Calculated properties

Calculations on GaAlSb2 in I-42d with AMSET without the carriers' screening of phonons (r2SCAN's bands fitted to HSE06's, with spin-orbit coupling) yield a Seebeck coefficient calculated with AMSET at 900 K and an electron concentration of 10¹⁹ cm⁻³ of -450 uV/K and an electron POP scattering rate at 900 K (undoped crystal) of 25.2 per ps.